compound & system & method & remark & result \\
\hline
dissociative electron attachment to gas-phase CF3OCHF2 yielding rearranged CF3OCHF⁻ and F & parent molecule: difluoromethyl trifluoromethyl ether & r2SCAN-D4//ωB97X-D3(BJ) & not checked against measurements & 0 K thermochemical threshold energy 1.94 eV \\
strontium-doped ZrO$_2$ in the polar Pca2_1 phase, Sr on 3.12% of cation sites with compensating V_O on 1.56% of O sites & (111) film, -1% biaxial strain, Zr$_{31}$SrO$_{63}$ SQS cell, homogeneous polarization switching via the tetragonal phase & DFT-r2SCAN & the same calculation in r2SCAN+rVV10 missed its lab check; real films switch at far lower fields & intrinsic coercive field for forward switching, from the steepest slope of the energy path 8.4 MV/cm; intrinsic E$_c$ from the steepest slope of the path (backward) 4.8 MV/cm \\
C54 titanium disilicide & complex of a substitutional P impurity at the Si site and a Si monovacancy (PSi–VSi), in the most stable geometry along its diffusion pathway & DFT-PBEsol & a rival form or path lies close; not checked against measurements & lowest principal value of the force dipole tensor (positive when it dilates the crystal) -4.3 eV; intermediate principal elastic dipole component (sign convention: positive = expansive) -3.0 eV; elastic dipole tensor, max. principal value (> 0 for expansion) -1.7 eV \\
the reaction CCCCC* → CCCC* + C* on Al-terminated γ-TiAl(110) & - & RPBE//rev-vdW-DF2 & not checked against measurements & energy of reaction with all species adsorbed separately 0.53 eV \\
wurtzite gallium mononitride & complex of a substitutional B impurity at the Ga site and a N self-interstitial (B$_\text{Ga}$–N$_\text{i}$), charge +1, spin 1, about Cs symmetry, nucleus: Ga with 4 N at 1.90 to 1.96 Å, 2.74 Å from the atom with the most spin, mean of 2 alike & PBEsol on HSE06 geometries & - & e²qQ/h for ⁶⁹Ga 42.0 MHz; local spin population from Voronoi analysis 0.039 electrons \\
amorphous Ga-Zn oxide (Ga:Zn = 1:1) & Zn atom (neighbours O at 2.00, 2.01, 2.02, 2.19 and 2.45 Å; H at 1.72 Å; nearest metal Ga at 2.95 Å; 1.72 Å from the defect) at interstitial H (charge 0; as H on metal; nearest metals Zn at 1.7 Å, Zn at 1.8 Å, Ga at 3.2 Å, Ga at 3.3 Å and Ga at 3.3 Å) & LAK on r2SCAN geometries & a learned potential made the glass; the structure isn't a minimum in HSE06; this form is never the stable one in HSE06 & s-orbital spin population in the atom's PAW sphere -0.009 electrons; atomic p spin population (PAW sphere) -0.003 electrons; on-site d spin population (PAW sphere) 0.099 electrons \\
gas-phase dissociative ionization e⁻ + BMe2(OCH2CF3) → BMe2 + OCH2CF3⁺ (rearranged) + 2 e⁻ & - & ωB97M-V//ωB97X-D3(BJ) & not checked against measurements & 0 K thermochemical threshold energy 13.73 eV \\
Si(OSiH$_3$)(OH)F–OSiH$_3$ + H2O (aqueous Si–O cleavage assisted by H$_3$PO$_4$, SiO$_2$ cluster model) & extra explicit waters: 3, etchant: 1 M, mechanism: associative & r2SCAN-D4/SMD//B3LYP-D4 & this method missed its lab check & Δ‡G at 25 °C (greatest increase from the reactants or any preceding local minimum) 59.3 kJ/mol; base-10 logarithm of the per-bond Eyring rate in s⁻¹ at 25 °C and an etchant concentration of 1 mol L⁻¹ 2.4 \\
gaseous nBu⁻ & singlet, anion of: butyl radical & ωB97X-D3(BJ) & the ion is at best metastable & lowest sum of Hirshfeld atomic charges over one CH$_2$ group -0.64 e; highest sum of Hirshfeld atomic charges within one CH$_2$ group -0.11 e; Hirshfeld fragment charge q(CH$_3$) -0.08 e \\
5-layer stack of BN in Ab Bc Cb Ac Ca stacking & bottom-up stacking notation, uppercase anions & r2SCAN+rVV10 & not checked against measurements & site-averaged electrostatic potential difference φ_2 − φ_1 (layers indexed bottom to top) 142.2 mV; net electron transfer from layer 1 to the overlying layer 2 -3.29 ×10¹² cm⁻²; site-averaged electrostatic potential difference φ_3 − φ_2 (layers indexed bottom to top) 1.8 mV; net electron transfer from layer 2 to the overlying layer 3 -0.01 ×10¹² cm⁻²; site-averaged electrostatic potential difference φ_4 − φ_3 (layers indexed bottom to top) -122.3 mV; net electron transfer from layer 3 to the overlying layer 4 3.25 ×10¹² cm⁻² \\
Rh(111) with a terrace Cl coverage of 1.0 nm⁻² & etch step *RhCl + *Cl → RhCl2(g) (the Rh is an adatom, and takes Cl from the terrace), 0.99 nm² slab cell & rev-vdW-DF2//r2SCAN+rVV10 & not checked against measurements; a higher saddle may lie on the way; its electronic state is in doubt; r2SCAN+rVV10's magnetism here may be an artefact; the open-shell product is less sure & effective activation energy E$_a$,eff (largest uphill climb from any state to a later one, desorption included) 4.36 eV \\
diamond cubic elemental silicon & complex of C in an interstitial position and C in an interstitial position (C$_\text{i}$–C$_\text{i}$), charge -1, spin 1/2, about Cs symmetry, nucleus: Si with 4 Si at 2.32 to 2.36 Å, 3.14 Å from the atom with the most spin, mean of 2 alike & r2SCAN on HSE06 geometries & the isotropic part lacks core polarization & isotropic hyperfine constant a(²⁹Si) -39.5 MHz; A$_{dip}$(²⁹Si) (A∥ = A$_{iso}$ + 2A_dip) -4.43 MHz \\